{"compound": "GaSi2Ge", "space_group": "R3m", "method": "PET-OMat-S (machine-learned potential)", "E_form [eV atom⁻¹]": 0.35}
{"compound": "Ga2PdCuTi2", "space_group": "P-6m2", "method": "PBEsol", "N(E) within ~0.2 eV of EF [states/eV per atom]": 0.757, "shear modulus (VRH average) [GPa]": 67.33, "E_Hill [GPa]": 175.4, "C11 [GPa]": 278.0, "C12 [GPa]": 116.0, "C13 [GPa]": 89.07}